First-principles data

otherwise H-terminated Si(001)-(2×1), reaction SiHCl3(g) → SiHCl2* + Cl* (dissociative adsorption; SiHCl2 goes to the Si atom and Cl to the Sb atom) at the two atoms of one dimer (bare Si and bare Sb), surface supercell of 2.36 nm²
functional: HSE06-D3(BJ)//r2SCAN+rVV10 with a ωB97M-V cluster correction
remark: not checked against measurements; other bonds change too; the surface rearranged as it relaxed
reaction energy ΔE, separated reactants → product: -0.04 eV

reaction Ru(acac)3(g) + 57/2 O3(g) → Ru(s) + 9 CO2(g) + 6 CO(g) + 57/2 O2(g) + 21/2 H2O(g), acac: acetylacetonate
functional: optB88-vdW//rev-vdW-DF2
remark: this method missed its lab check, putting depositions too far uphill
ΔE_rxn (electronic): -90.62 eV
Gibbs reaction energy at 200 °C, all gases at 1 bar each: -108.08 eV
Gibbs reaction energy at 300 °C, all gases at 1 bar each: -111.70 eV
Gibbs reaction energy at 400 °C, all gases at 1 bar each: -115.24 eV

pristine Cu(111), HfCl4 adsorbed on a full inhibitor layer of ethanethiol (bound by EtSH → C2H5S* + ½ H2; 6.1 per nm²), less one molecule per cell,, surface cell area 1.48 nm², p = 10 Pa
functional: transition-state theory on optB88-vdW//r2SCAN+rVV10
remark: not checked against measurements; the inhibitors move aside, over an unknown barrier; with estimated vibrations
common logarithm of the fraction of sites occupied by the intact molecule at equilibrium at 250 °C, disregarding reactions: -2.8

the aqueous cleavage of the Si-Si bond of Si(OH)3-SiH3 (a cluster model of silicon) by water, no further explicit waters, etchant at 1 mol/L, direct path with no adduct
functional: LC-ωPBE-D3(BJ)/SMD//B3LYP-D4
remark: this method missed its lab check; the change with temperature is unreliable
base-10 logarithm of the per-bond Eyring rate (s⁻¹) in neat water at 80 °C: -12.1
base-10 logarithm of the per-bond Eyring rate (s⁻¹) in neat water at 160 °C: -8.2

CH3NH* dissociation to CH2NH* + H* on Si-terminated IrSi(011) (cell axes ordered b < a < c)
functional: rev-vdW-DF2
remark: not checked against measurements
reaction energy at infinite separation of the adsorbed species: 0.42 eV

gas-phase ligand exchange Ru(dmpd)2 + AlH3 → RuH(dmpd) + AlH2(dmpd), dmpd: 2,4-dimethylpentadienyl
functional: PW6B95-D3(BJ) on a saddle from the learned potential OrbMol-v2
remark: not checked against measurements; DFT didn't confirm this saddle
saddle-point electronic energy relative to the reactant asymptote on the singlet PES (step 2 of 2): -83.3 kJ mol⁻¹

CH3CH2CH2C(a) → CH3CH2CHC(a) + H(a) on the W(110) facet
functional: RPBE//rev-vdW-DF2
remark: not checked against measurements
reaction energy at infinite separation of the adsorbed species: 0.00 eV

amorphous In-Ga-Zn oxide (In:Ga:Zn = 1:1:4), O atom (bonded to 4 Zn; 3.26 Å from the defect) at an O vacancy holding one H (charge -1; as H on metal; the missing O was bonded to 4 Zn; nearest metals Zn at 1.1 Å, Zn at 1.6 Å, Zn at 2.2 Å, Zn at 3.2 Å and Zn at 3.3 Å)
functional: r²SCAN
remark: such values missed their lab check; a learned potential made the glass; metals trap two of the electrons, and in HSE06 such forms are almost never as stable as charge +1; includes a lasting rearrangement of the glass
C_Q (e²qQ/h) of ¹⁷O: -2.16 MHz
electric field gradient asymmetry parameter: 0.34

gas-phase reaction GeMe3(OH) → GeMe2(OH) + Me
functional: ωB97M-V//PBE0-D3(BJ)
bond dissociation enthalpy (BDE) at 298 K: 333.6 kJ mol⁻¹
G(products) − G(reactants) at 298 K and 1 bar: 285 kJ mol⁻¹
G(products) − G(reactants) at 500 K and 1 bar: 251 kJ mol⁻¹
G(products) − G(reactants) at 700 K and 1 bar: 218 kJ mol⁻¹

gas-phase conversion of MoO2I2 to MoO2(HCOO)I via protonolysis by HCOOH with release of HI
functional: PBE0-D3(BJ)//ωB97X-D3(BJ)
remark: the same calculation in ωB97M-V missed its lab check on transition metals' reaction enthalpies
ΔrH(298 K): 36.6 kJ mol⁻¹

interstitial H near the Si(110)/SiO2 interface, Δz = 0.0 Å into Si from interface 2, 1 O bonded in the +1 state, 1 Si in the -1 state
functional: HSE06
remark: one site in one model; this method missed its lab check
isotropic 29Si hyperfine parameter at the most spin-polarized atom in charge state 0: -272.2 MHz

gaseous ScH(vinyl)2, name: hydridodivinylscandium
functional: binary-encounter-Bethe (BEB) theory on Hartree-Fock orbitals with an ωB97M-V threshold
remark: not checked against measurements; Hartree-Fock's electronic state may differ from DFT's
⟨σ_ion v⟩ for Maxwellian electrons at kT_e = 2 eV: 5.4e-16 m³/s
⟨σ_ion v⟩ for Maxwellian electrons at kT_e = 3 eV: 4e-15 m³/s
⟨σ_ion v⟩ for Maxwellian electrons at kT_e = 5 eV: 2.3e-14 m³/s
⟨σ_ion v⟩ for Maxwellian electrons at kT_e = 10 eV: 1.1e-13 m³/s

the reaction CHCHCCH* → C2H2* + CHC* on Mo(110)
functional: non-spin-polarized r2SCAN+rVV10//rev-vdW-DF2
remark: the same calculation in rev-vdW-DF2 missed its lab check; these minima needn't be the lowest
ΔE‡_fwd relative to the local minimum adjoining the TS on the reactant side: 0.307 eV
transition-state energy relative to the local minimum just after it on the reaction path: 0.282 eV

FSG (SiOF) with 7 at.% F (modeled as Si36F8O68), reaction Si-O + H2 → Si-H + H-O of one molecule with one Si-O bond, one Si–O–Si linkage of 122° picked for low TS energy, reacting bond 1.62 Å, with 1 F and 3 O on the attacked Si and 2 Si on the leaving O
functional: r2SCAN+rVV10
remark: not checked against measurements; the glass is a bond-switching model
energy of the pre-reaction complex relative to the gas-phase molecule and the bare glass: -0.06 eV

CuBe (Pm-3m), r2SCAN structure
functional: HSE06
average Fermi velocity: 14.3 ×10⁵ m/s

ZrSiO4 (I41/amd), Sb on Zr's site, with the pure elements as reservoirs
functional: HSE06
remark: a hybrid suits this metal reservoir poorly; not checked against measurements
defect formation energy E^f for a mid-gap Fermi level: 8.74 eV
defect charge state q (EF at midgap): -1 e
ΔEf(q = +1) with the Fermi energy at the VBM: 5.83 eV
ΔEf(q = -1) with the Fermi energy at the VBM: 11.97 eV

cubic In2O3, indium-site antimony, ground-state structure at each charge state q
functional: r²SCAN
remark: not checked against measurements
trace of the relaxation volume tensor for q = +2, EF at the VBM: -0.7 Å^3
relaxation volume (charge state +2, electron reservoir at the CBM): 10.1 Å^3
linear strain dependence of the formation energy under in-plane biaxial tension on (001), defect charge +2, Fermi level pinned at the valence band edge: 8 meV/%
minimum ∂E_form/∂ε over orientations, uniaxial tension along [110] with lateral relaxation, charge state +2, Fermi level at Ev: -17 meV/%
formation energy change per unit tensile strain under [110] uniaxial stress, highest value over orientations, q = +2, EF at the valence band maximum: 22 meV/%

the gas-phase dissociation CFBr → CF + Br
functional: B2GP-PLYP-D3(BJ)//ωB97X-D3(BJ)
remark: not checked against measurements
ΔE_diss(0 K): 2.57 eV

hydroxylated monoclinic ZrO2(-111), with 4.5 bridging OH per nm², reaction O-H* + MoO2Cl2 → O-MoO2Cl* + HCl, 1.33 nm² cell, gas at 10 Pa
functional: transition-state theory on r2SCAN+rVV10
remark: this method missed its lab check on sticking probabilities; a higher saddle may lie on the way; includes a rearrangement of the surface; the saddle covers only part of the step
lg(r_net / s⁻¹) per site, competing pathways excluded, T = 150 °C: 4.3
lg(r_net / s⁻¹) per site, competing pathways excluded, T = 250 °C: 4.2
lg(r_net / s⁻¹) per site, competing pathways excluded, T = 350 °C: 4.2
lg(r_net / s⁻¹) per site, competing pathways excluded, T = 450 °C: 4.1

amorphous SiO2 surface with 4.1 OH groups per nm², band of the O-H stretch of OH bonded to Si (one mode per cell) at the reacting site after the step O-H* + O-SiMe2(NMe2)* → (O)2SiMe2* + HNMe2 (earlier: SiMe2(NMe2)2 binds at O-H and loses NMe2 as HNMe2), simulation cell of 1.5 nm²
functional: r2SCAN+rVV10
remark: one small patch, and a learned potential made the glass; the product may have lower forms
mean length of the bonds involved in the stretch: 0.959 Å
bond-parallel Cartesian force constant k∥ between the two bonded atoms: 50.4 eV/Å²

the aqueous cleavage of the Si-N bond of Si(OSiH3)(NH2)2-NHSiH3 (a cluster model of silicon oxynitride) by HF, 3 further explicit waters, etchant at 1 mol/L, an alternative to the lowest path found, associative path
functional: LC-ωPBE-D3(BJ)/SMD//B3LYP-D4
remark: this method missed its lab check; ωB97M-V's Si-N barriers are far below those from measured etch rates
free energy of activation ΔG_act (25 °C, max. rise from reactants or any prior minimum): 71.3 kJ mol⁻¹

fluorinated monoclinic HfO2(-111), with 18.3 F per nm², reaction Hf(NMe2)2* + F* + Ga(NMe2)3(g) → Hf(NMe2)3* + GaF(NMe2)2(g) at a top Hf atom (originally bonded to already come out onto the surface, 6.3 Å from its site, and has 6 F), in a rebuilt form of the surface, 1.31 nm² cell
functional: rev-vdW-DF2//r2SCAN+rVV10
remark: not checked against measurements; the surface has many rebuilt forms, and lower ones may exist; the surface is metastable, as it has a lower form
ΔE_uptake of the ligand: 0.30 eV

NiAl (Pm-3m), Pt migration by the vacancy mechanism, on Ni's site, paired with a vacancy of Ni, rich limits set by the pure elements or spontaneous vacancies, ignoring other compounds
functional: r²SCAN
remark: this method missed its lab check; diffusion in real samples may be far faster
activation energy of diffusion with equilibrium vacancies, Ni-rich: 4.01 eV
activation energy of diffusion with equilibrium vacancies, Al-rich: 2.95 eV

the gas-phase dissociative electron attachment e⁻ + ZnMe(OAc) → ZnMe + OAc⁻
functional: PBE0-D3(BJ)//ωB97X-D3(BJ)
remark: not checked against measurements
0 K thermochemical limit for the reaction: 1.30 eV

hydroxylated monoclinic HfO2(-111) surface (2.3 terminal OH/nm², 2.3 bridging OH/nm²), Cl atom (in Cl3Zr; bonded to Zr, and to Hf of the surface; one of 2 alike) of reacted ZrCl4 (split into Cl3Zr (on Hf and O) and Cl (on Hf)), 0.76 nm⁻² coverage
functional: HSE06 ΔSCF on r2SCAN+rVV10 geometries
remark: not checked against measurements; other products may be lower
Cl 2p3/2 core-level shift (CLS) from the line of Cl bound to Zr in gas-phase ZrCl4: -2.22 eV

reaction CN* → C* + N* on Si-terminated C49-TiSi2(021) (axes a < c < b)
functional: rev-vdW-DF2
remark: this method missed its lab check
forward barrier Ea,fwd, referenced to the adsorbed reactant: 0.69 eV

reaction RhF6(g) + 3 [AlH(CH3)2]2(g) → Rh(s) + 1/2 Al(CH3)3(g) + 5 Al(CH3)2F(g) + 1/2 Al(CH3)F2(g) + 3 H2(g)
functional: rev-vdW-DF2
remark: this method missed its lab check, putting depositions too far uphill
ΔE_rxn (electronic): -13.90 eV
Gibbs reaction energy at 200 °C, all gases at 1 bar each: -17.88 eV
Gibbs reaction energy at 300 °C, all gases at 1 bar each: -18.66 eV
Gibbs reaction energy at 400 °C, all gases at 1 bar each: -19.44 eV

InP (F-43m) with Mg replacing 3.12% of the In atoms (6.1×10²⁰ cm⁻³), regular array of uncharged dopant atoms, r2SCAN+rVV10-optimized cell of the undoped host, spin-orbit effects omitted
functional: r²SCAN
remark: not checked against measurements
Fermi level position below the valence band maximum: 0.168 eV
conduction band edge energy measured from the Fermi level: 1.293 eV

the aqueous cleavage of the Si-O bond of SiF3-OSi(OH)3 (a cluster model of SiO2) by water (helped by NH3), 3 further explicit waters, etchant at 1 mol/L, associative path
functional: ωB97M-V/C-PCM//B3LYP-D4
remark: this method missed its lab check
free energy of activation ΔG_act (25 °C, max. rise from reactants or any prior minimum): 71.8 kJ mol⁻¹
log10(k_Eyring/s⁻¹) per bond at 25 °C with 1 mol/L etchant: 0.2

beta-N4Si3, hydrogen interstitial paired with a missing silicon atom, charge -3, Cs symmetry, local vibrational mode: the 2nd highest of 2 found about its light atoms, a bend or wag of H across its bond to N
functional: PBEsol at r2SCAN's lattice
mode frequency (harmonic): 1154 cm-1

gaseous (cyclopentadienyl)tris(dimethylamido)titanium (TiCp(NMe2)3), N atom (bonded to 2 C and Ti; one of 3 alike), isolated molecular species
functional: r2SCAN on r2SCAN+rVV10 geometries
net Bader charge of the nitrogen atom in the ground state: -1.24 e
QTAIM charge of N in the presence of the core hole, including the hole's charge: -1.19 e
spread of initial-state N 1s binding-energy shifts over like sites (maximum minus minimum): 0.17 eV

gas-phase reaction Ge(NEtMe)4 → GeH(NEtMe)3 + MeN=CHMe
functional: transition-state theory on r2SCAN-D4//PBE0-D3(BJ)
remark: not checked against measurements
base-10 logarithm of the high-pressure limiting rate constant (in s⁻¹) at 200 °C: -16.1
base-10 logarithm of the high-pressure limiting rate constant (in s⁻¹) at 300 °C: -10.9
base-10 logarithm of the high-pressure limiting rate constant (in s⁻¹) at 400 °C: -7.2